DFT results

| Crystal | Case | Method | Remark | Result |
|---|---|---|---|---|
| free-standing ZrO2 slab (parent phase: polar orthorhombic Pca21, orientation: (010), cation layers: 2) | polar axis: c, adsorbed H2O: 2 per face, cell area: 27 Å² | r2SCAN+rVV10 | not checked against measurements | change from the bulk in the spacing between cation layers 1 and 2 (counted from the surface, mean of both faces) -1.5 % |
| suspended 8-cation-layer-thick membrane cut parallel to the (011) plane of polar orthorhombic HfO2 (Pmn2_1) | indexed with a = 3.4 Å, b = 5.1 Å, c = 3.8 Å, no adsorbates, positive and negative faces defined by the polarization of the unrelaxed slab | r2SCAN+rVV10 | this method missed its lab check; the film left that phase as it relaxed, and what it became depends on the search; the phase may yet survive in DFT; a lower form may have been missed | change from the bulk in the spacing between cation layers 1 and 2 (counted from the polarization's positive face) 3.6 %; change from the bulk in the spacing between cation layers 2 and 3 (counted from the polarization's positive face) 3.1 %; change from the bulk in the spacing between cation layers 3 and 4 (counted from the polarization's positive face) 3.1 %; change from the bulk in the spacing between cation layers 4 and 5 (counted from the polarization's positive face) 3.1 %; change from the bulk in the spacing between cation layers 5 and 6 (counted from the polarization's positive face) 3.2 %; change from the bulk in the spacing between cation layers 6 and 7 (counted from the polarization's positive face) 3.2 % |